{"compound": "cubic Al4La3O12Y", "space_group": "Im-3m", "method": "HSE", "remark": "doubtful: it includes the strain energy of another functional's geometry", "mixing energy relative to LaAlO3 and YAlO3 in the Pm-3m structure [meV atom⁻¹]": 3.939}
{"compound": "cubic Al4LaO12Y3", "space_group": "Im-3m", "method": "MACE-MPA-0+D3(BJ) (machine-learned potential)", "remark": "doubtful: the cell and its end members may not have kept one structure", "mixing energy relative to LaAlO3 and YAlO3 in the Pm-3m structure [meV atom⁻¹]": 2.771}
{"compound": "tetragonal Al2LaO6Y", "space_group": "P4/mmm", "method": "r²SCAN", "mixing energy relative to LaAlO3 and YAlO3 in the Pm-3m structure [meV atom⁻¹]": 5.799}